Pb6SSeTe4 (Cm), -2% biaxial strain in the (100) plane by HSE → calculated VBM–CBM gap 0.86 eV
In2ScSe4 (R-3m) by r²SCAN+D3(BJ) → cell parameter a 4.041 Å, length of lattice vector c 40.72 Å, density ρ 5.108 g/cm^3, average distance from each atom to its closest neighbor 2.644 Å